{"compound": "AgAlGeSe4", "space_group": "I-4", "method": "DD-r2SCANH with spin-orbit coupling", "excess of the least direct gap over the band gap by DD-r2SCANH [eV]": 0.02}